Computed values

PdAs2 (space group Pa-3), (100) surface / r2SCAN (remark: on (100), nearest to As) / barrier to splitting adsorbed O2 in r2SCAN 0.06 eV / energy of O2's fragments side by side in r2SCAN -2.22 eV